DFT results

tetragonal lithium thioantimonate (Li3SbS4) (I-42m), W substituting for Sb (WSb), 1 of 8 replaced by PBEsol => substitution energy -0.20 eV
orthorhombic Co2Cr(010) slab (Cmcm), thickness t = 12.8 Å by MACE-MPA-0 (machine-learned potential) => specific surface energy 2.69 J/m²
Ta2Mo2SSe6I (Cm), far pair by MS0 (remark: doubtful: the average over energy may be far from the value at the Fermi level itself, and can even change the other way) => electronic DOS in a window of about ±0.4 eV centered on the Fermi energy 0.350 states/eV per atom
tetragonal Sn4CdTe5(100) slab (I4), thickness t = 9.8 Å by PBEsol => electron affinity 4.06 eV